Compound & Space group & Functional & Result \\
\hline
Cd2CaAsP & P-3m1 & HSEsol & calculated minimum direct band gap 1.20 eV; D_calc 5.44 g/cm^3; energy relative to competing phases 4 meV/atom \\
RaSr2Bi2 intermetallic & Pnma & HSE06 & calculated minimum direct band gap 0.47 eV \\